{"formula": "amorphous InGaZnO4 with a low mass density of 5.24 g cm⁻³", "case": "O atom (bonded to 1 In, 1 Ga and 1 Zn; 3.42 Å from the defect) at interstitial H (charge -1; as a hydroxyl; nearest metals Ga at 2.5 Å, Ga at 2.7 Å, In at 2.7 Å, Ga at 3.3 Å and Zn at 3.3 Å)", "xc": "DFT-r2SCAN", "remark": "such values missed their lab check; a learned potential made the glass; metals trap two of the electrons, and in HSE06 such forms are almost never as stable as charge +1; includes a lasting rearrangement of the glass", "quadrupole coupling C_Q of ¹⁷O [MHz]": 6.87, "field-gradient asymmetry η": 0.57}